Computed values

compound & symmetry & case & method & lowest optical phonon at the zone centre (negative if imaginary) [cm⁻¹] \\
\hline
Ni4PtAl5 & P4/mmm & - & PET-OMat-S (machine-learned potential) & 62.15 \\
Ag$_{7}$Cu & Cmmm & - & DFT (r2SCAN) & 59.38 \\
RhTi$_{7}$ & Fm$\bar{3}$m & - & PET-OMAD-S (machine-learned potential) & -79.69 \\
CaCoAuSi2 & I-4m2 & - & DFT (PBEsol) & 126.6 \\
Mg6TiO8 & Fm-3m & +1% uniaxial strain along [001] & CAM-B3LYP & 185.0 \\
TaNb2W4Ru & R-3m & - & MACE-MPA-0 (machine-learned potential) & 102.7 \\
BIn$_{4}$P$_{4}$Sb & Imm2 & - & DFT (PBEsol) & -136.4 \\
CoMn$_{2}$Ni$_{4}$ & Imm2 & - & MACE-MPA-0 (machine-learned potential) & 83.74 \\
Al$_{3}$CoNi & P3m1 & - & PET-OMat-S (machine-learned potential) & 197.6 \\
AuPd$_{9}$Sn$_{2}$ & P4/mmm & - & PET-OMat-S (machine-learned potential) & 56.77 \\
AlCa$_{2}$Pd$_{2}$ & Fdd2 & - & PET-OMat-S (machine-learned potential) & 65.71 \\
Al$_{2}$Co$_{3}$W$_{3}$ & R32 & - & EAM (force field) & 75.65 \\